Simulation summary

Compound  Space group  Case  Functional  Remark  Result
isolated Cr atom on a suspended pristine 1T-SnS₂ monolayer  -  at the transition state for passing through  r2SCAN+rVV10  -  deformation energy of the sheet 4.48 eV
As substituting for Si at the Σ9 (221)[1-10] symmetric tilt grain boundary in fluorite CoSi2  -  substituting on the most open Si site, one solute atom per 1.27 nm²  r2SCAN meta-GGA  not checked against measurements  segregation energy from substitutional solution in the CoSi₂ bulk (negative when the solute is bound) -0.17 eV
180° domain boundary on (21-30) in wurtzite Al₀.₁₆₇Ga₀.₈₃₃N  -  an IDB* with a kink every 2½ cells, whose step moves those kinks, one random arrangement of 216 sites  PBEsol on r2SCAN+rVV10 geometries  not checked against measurements  wall energy 361 mJ/m²
initially bare RuAl(110), after adsorbing 4.0 Cl per nm²  -  removal of one surface atom as AlCl3(g), 1.00 nm² cell  rev-vdW-DF2//r2SCAN+rVV10  not checked against measurements; an upper bound; r2SCAN+rVV10's magnetism here may be an artefact  lowest removal energy found among the sites, with any ligands supplied by the surface 4.52 eV
amorphous InGaZnO_x (In/Ga/Zn molar ratio 1/1/4)  -  O atom (bonded to 4 Zn; 3.74 Å from the defect) at interstitial H (charge +1; as a hydroxyl; nearest metals Zn at 2.3 Å, Zn at 2.4 Å, Zn at 2.4 Å, Zn at 2.6 Å and Zn at 2.7 Å)  r2SCAN meta-GGA  not checked against measurements; a learned potential made the glass; includes a lasting rearrangement of the glass; without the cell's charged background, about 0.2 eV higher per unit of positive charge; with the core hole its sign may differ  O 1s binding energy shift in the initial-state approximation, relative to the O mean in the pristine film 0.21 eV; initial-state oxygen 1s core-electron binding energy minus that of the same atom without the defect -0.06 eV
MgO  Fm-3m  Hᵢ-Hᵢ associate, charge -1, spin 1/2, about D2h symmetry, nucleus: O with 6 Mg at 2.05 to 2.19 Å and 1 H at 2.21 Å, 2.21 Å from the atom with the most spin, mean of 4 alike  DD-PBE0 on HSE06 geometries  this charge is never the stable one  ¹⁷O hyperfine coupling (Axx + Ayy + Azz)/3 -53.2 MHz; ¹⁷O dipolar hyperfine coupling T (A∥ = a_iso + 2T) -7.52 MHz; oxygen-17 quadrupole coupling constant (QCC) 0.66 MHz; spin-up minus spin-down electron count in the atom's Voronoi cell 0.046 electrons
hydroxylated monoclinic HfO2(-111), with 2.3 terminal OH and 2.3 bridging OH per nm²  -  C atom (bonded to 2 H and 2 C; one of 2 alike) of intact adsorbed trimethyl(pyrrolidino)silane, coverage 0.76 per nm²  r2SCAN ΔSCF on r2SCAN+rVV10 geometries  not checked against measurements  core-level C 1s binding-energy shift (relative to C bonded to 2 H and 2 C in gaseous SiMe3(NC4H8)) -0.38 eV; initial-state part of the C 1s shift (relative to C bonded to 2 H and 2 C in gaseous SiMe3(NC4H8)) 0.70 eV; final-state (screening) part of the C 1s shift (relative to C bonded to 2 H and 2 C in gaseous SiMe3(NC4H8)) -1.08 eV
the reaction Ir(acac)3(g) + 9/8 AlH3(N(CH3)3)(g) → Ir(s) + 9/8 AlH2(acac)(g) + 15/4 CH3CHO(g) + 33/16 C2H4(g) + 9/8 HCN(g)  -  acac: acetylacetonate  optB88-vdW//rev-vdW-DF2  this method missed its lab check, putting depositions too far uphill  reaction energy from total electronic energies 2.60 eV; reaction free energy at 200 °C with each gas at 1 bar -2.95 eV; reaction free energy at 300 °C with each gas at 1 bar -3.99 eV; reaction free energy at 400 °C with each gas at 1 bar -5.02 eV
an isolated pair of neutral Cu and Pd atoms  -  lowest electronic state found, classical scattering by the repulsive part of the potential, by centre-of-mass energy  scalar-relativistic ωB97M-V  not checked against measurements  momentum-transfer cross section at 100 eV 4.11 Å²; momentum-transfer cross section at 300 eV 2.59 Å²; momentum-transfer cross section at 1000 eV 1.42 Å²; momentum-transfer cross section at 3000 eV 0.780 Å²
clean β-Ga₂O₃(010) slab  -  O atom (in C5HF6O2; bonded to C; accepting an H bond from O) of reacted hexafluoroacetylacetone (enol) (split into C5HF6O2 (on Ga and O) and H (on O)), coverage 0.73 per nm²  HSE06 ΔSCF on r2SCAN+rVV10 geometries  its lab check passed, but had no case like this; the surface is metastable, as it has a lower form; other products may be lower  O 1s core ionization energy (relative to the vacuum level of the surface with no adsorbate, calibrated using one experimental peak) 537.64 eV; O 1s core-level shift with respect to the substrate line 1.34 eV
H-terminated Ge(100)-(2×1) (one H per dimer atom)  -  band of the N-C stretch of CH3 bonded to N (mixed with the skeletal bend at Hf bonded to Ge and three N; N-C stretch of CH2 bonded to C and N; the higher in wavenumber of 2 such; one mode per cell) at the reacting site after the step Ge-H* + Hf(NEtMe)4 → Ge-Hf(NEtMe)3* + HNEtMe, 1.3 nm² cell  r2SCAN+rVV10  the product may have lower forms  mean length of the bonds involved in the stretch 1.452 Å; Cartesian harmonic force constant k coupling the two atoms along their bond 19.4 eV/Å²; participation of the named motion in the band 24 %
LuGa3  Pm-3m  -  r2SCAN + spin-orbit coupling  not checked against measurements  total Fermi surface area, summed over both spins 33.4 Å⁻²; average Fermi velocity 10.3 ×10⁵ m/s; density of states at the Fermi level 0.421 states/(eV atom)
the reaction Ta(CH3OH)(NH2)* → Ta(NH2)* + CH3OH* on N-terminated ε-TaN(10-11)  -  -  rev-vdW-DF2  this method puts whole depositions too far uphill  energy of reaction with all species adsorbed separately -0.15 eV
Si₃H₈* + F* -> SiH₃SiH₂SiH₂* + HF* step on the Si-terminated Mo₃Si(110) slab  -  -  r2SCAN+rVV10//rev-vdW-DF2  not checked against measurements; an adsorbate has partly split  energy of reaction with all species adsorbed separately 0.94 eV
O vacancy with added H near the amorphous HfO₂/amorphous SiO₂ interface  -  1.2 Å into the amorphous HfO2 from interface 1  HSE06 hybrid DFT  one site in one model; includes a wider rearrangement of the stack; its rebonding leaves an atom further out short of a bond; its depth differs with its charge; this method missed its lab check  thermodynamic charge-state transition energy (+1/-1) measured from the valence band top of amorphous HfO₂ 4.55 eV
melt-quenched amorphous InGaZnO₄ (quench rate 270 K/ps)  -  mean spectrum of 8 random O atoms, defect-free, quenched sample 2, 1 eV broadening, energy scale calibrated to ZnO's measured peak  LAK with a full core hole on r2SCAN geometries  such values missed their lab check; a learned potential made the glass  onset energy of the oxygen K-edge NEXAFS spectrum at the 0.25 Mb level 531.70 eV; spectral centroid Ec of the oxygen K-edge absorption in the range 528 to 548 eV 538.51 eV; O K-edge XANES peak energy (peak 1 of 2) 534.3 eV; energy of the 2nd of 2 peaks in the O K-edge XANES 537.7 eV
non-polar orthorhombic (Pbcn) HfO2 with Zr on 75% of the cation sites, with the dopants filling adjacent cation planes in turn, normal to the polar phase's c axis  -  stress-free, Zr24Hf8O64 cell  r2SCAN+rVV10  -  V per cation 36.76 Å³
Nb₄C₃  Pm-3m  -  optB88-vdW//rev-vdW-DF2  not checked against measurements; has imaginary modes  heat of formation at 298 K from harmonic phonons -0.495 eV atom⁻¹
the gas-phase dissociation HfCl3(NC4H8)⁻ → HfCl2(NC4H8) + Cl⁻  -  ligand: pyrrolidino  ωB97M-V//ωB97X-D3(BJ)  not checked against measurements  0 K dissociation energy 2.34 eV
single N-for-O substitution in an amorphous oxide with cation composition In:Ga:Zn = 1:1:2  -  at an O site originally bonded to Zn at 1.98 Å, In at 2.11 Å, Zn at 2.13 Å, In at 2.21 Å  HISS  a learned potential made the glass; not checked against measurements, and a related check on crystals missed; a single hole may be bound too weakly; one site in one model  (1+/0) defect level below the bottom of the conduction band 1.39 eV; (0/1−) defect level below the bottom of the conduction band 1.24 eV; (1+/0) defect level above the top of the valence band 1.94 eV; (0/1−) defect level above the top of the valence band 2.08 eV
dried amorphous SiO2, with strained, exposed Si and 1.4 free OH per nm²  -  reaction SiH3Me → SiH2Me* + H* (opening one of the surface's Si-O bonds; SiH3Me = methylsilane), 1.45 nm² cell  r2SCAN+rVV10  one patch of a glass that a learned potential made; the slab has a lower form  dTS(Si–O) of the bond formed in the reaction 2.12 Å; dTS(H–Si) of the bond formed in the reaction 1.62 Å; Si–H separation at the saddle point for the bond that breaks 1.63 Å; O–Si separation at the saddle point for the bond that breaks 1.85 Å; lower bound on the imaginary frequency of the transition state 150 cm-1; zero-point energy correction to the transition-state energy relative to the separated reactants 0.08 eV
dissociative electron ionisation of isolated RuI(CO) (products: RuI, CO⁺, 2 e⁻)  -  -  ωB97M-V//ωB97X-D3(BJ)  not checked against measurements; a ground state's spin is unsure  thermochemical threshold Eth(0 K) 15.78 eV
Mg-Ge co-doped wurtzite GaN with 12.5% Mg and 12.5% Ge on the cation sites  -  stress-free, one quasi-random Ga36Mg6Ge6N48 cell  r2SCAN+rVV10  not checked against measurements  longitudinal sound velocity v33^D 8.04 km/s
HfN  Fm-3m  point defect Mn_Hf  PBEsol on r2SCAN geometries  not checked against measurements  defect formation energy of dissolved Mn, chemical potentials fixed by bulk Mn and bulk Hf 3.14 eV